| Crystal | Symmetry | Functional | Bulk modulus [GPa] |
|---|---|---|---|
| In3GaSb4Se4 | Cm | rVV10 | 22 |
| HfNbCSn | P63mc | GGA-PBEsol | 164 |